Simulation summary

compound  system  functional  minimum N–Si bond length [Å]  d_max(N–Si) [Å]
β-Si3N4(0001) with 6.0 F and 6.0 NH per nm²  surface N atom (bonded to 3 Si; 2.7 Å below the surface's top heavy atom; one of 12 alike)  r2SCAN+rVV10  1.72  1.73